DFT results

Formula; Symmetry; System; Theory; Remark; Result
Ni₄Al; I4/m; (0 0 1)-oriented surface, 5.3-Å-thick slab; r2SCAN+rVV10; -; work function Φ 4.93 eV
HfRh₂Al₅; I4/mmm; neutral aluminum self-interstitial (Alᵢ), 40 atoms per supercell; hybrid DFT (HSE06); -; DOS within ~0.4 eV of EF 0.261 states/eV per atom
Mg₂Pt₅Sb; Pbam; neutral magnesium-site vacancy (V(Mg)), 32-atom supercell, referenced to the pure elements; AM05; doubtful: it includes the strain energy of another functional's geometry; formation energy 2.33 eV
PbSn₄SeTe₄; I4/mmm; -; DFT-PBEsol; -; lowest Γ-point phonon frequency excluding acoustic modes (imaginary reported as negative) 14.92 cm^-1